freestanding (010)-oriented ZrO2 thin film 6 cation layers thick, cut from the ferroelectric orthorhombic Pca2_1 phase, polar axis along c, 2×1 supercell, clean surfaces, 2 Y substituting for Zr in the second cation layer, 1 O vacancy, both per 54 Å² supercell | r2SCAN+rVV10 (remark: not checked against measurements; the doped film is only metastable) | dissolution energy of bixbyite Y2O3 with displaced host cations forming monoclinic ZrO2: -0.008 eV per Y | doping-induced shift of the dopant-side vacuum level relative to the far-side vacuum level: 0.31 eV
freestanding (100)-oriented HfO2 thin film 6 cation layers thick, cut from the ferroelectric orthorhombic Pca2_1 phase, polar axis c, 1×2 cell, bare, doped with 1 Y for Hf and 1 interstitial H per 51 Å² cell, dopants in the middle layers | r2SCAN on r2SCAN+rVV10 geometries (remark: not checked against measurements; the doped film is only metastable) | solution energy, taking up bixbyite Y2O3 and H2O and giving off monoclinic HfO2: 0.278 eV per Y | magnitude of the doping-induced change in the vacuum-level step: 0.24 eV